{"compound": "Pr3Au6Sn5", "space_group": "Pmmn", "method": "r2SCAN meta-GGA", "elongation of the equilibrium crystal habit": 1, "ECS flatness": 1.08, "Wulff area fraction of the main facet family [%]": 26, "Wulff-averaged surface energy [J m⁻²]": 0.87, "formation energy E_f of 5 nm NPs [eV atom⁻¹]": -0.502, "Wulff crystal sphericity": 0.95}
{"compound": "Zn3Be2Te5", "space_group": "C2", "method": "a calculation of effective masses (r2SCAN on HSE06's structure, without spin-orbit coupling)", "hole effective mass in the lightest direction [mₑ]": 0.49, "effective hole mass mh* along the direction of largest mass [mₑ]": 0.58, "hole density-of-states effective mass [mₑ]": 1.15, "splitting between the top two valence bands at the VBM [eV]": 0.02, "minimum energy spacing between the highest and second-highest valence bands near the band edge [eV]": 0.00}
{"compound": "LiLuO2", "space_group": "I41/amd", "method": "r2SCAN meta-GGA", "mass per unit volume [g/cm3]": 7.50, "energy relative to competing phases [meV/atom]": 7, "atomisation energy per atom [eV atom⁻¹]": 6.07}
{"compound": "BaAg2", "space_group": "P6/mmm", "system": "(11-20) surface", "method": "r2SCAN meta-GGA", "work function φ [eV]": 2.90}